At the r2SCAN level, Pb2Cu2CoO2S2 (I4/mmm) (remark: doubtful: the cells may be in different spin or electronic states, so their differences needn't come from the stated change) shows a net magnetization of 0.20 Bohr magnetons per atom.
At the HSE06 level, LaMnNP (P4/nmm) (spins alternating (110) planes) shows a net magnetization of 0.00 Bohr magnetons per atom.
According to HSE06, Co5 Ge6 Pd3 Sn2 Sr4 (Fmm2) (remark: doubtful) has a net magnetization of 0.45 Bohr magnetons per atom.
According to SCAN, CrVO4-type PVO4 (Cmcm) (spins up-down-up-down) has a net magnetization of 0.00 Bohr magnetons per atom.
According to r2SCAN+rVV10, SrCuO2 (Cmcm) (+1% uniaxial strain along [010]) has a net magnetization of 0.25 Bohr magnetons per atom.
At the r2SCAN level, iron telluride (Fe₅Te₈) (C2/m) (in the unit cell of V₅Te₈) shows a net magnetization of 0.89 Bohr magnetons per atom.
According to r2SCAN, FeAu8 (I4/mmm) has a net magnetization of 0.37 Bohr magnetons per atom.
According to TPSS, Sc3CoPt2 (P4/mmm) has a net magnetization of 0.13 Bohr magnetons per atom.
According to PBEsol, the Zr-Cu-Al compound ZrCuAl (Imma) has a net magnetization of 0.20 Bohr magnetons per atom.
According to MVS, Co4Ga3Ge (R-3m) has a net magnetization of 0.27 Bohr magnetons per atom.
According to PBEsol, cobalt iron aluminum silicide (Co₈Fe₄AlSi₃) (Pm3̄m) ((001) in-plane biaxial strain of -1.5%) has a net magnetization of 1.29 Bohr magnetons per atom.
According to r2SCANh, double perovskite Cs₂NaTbCl₆ has a net magnetization of 0.60 Bohr magnetons per atom.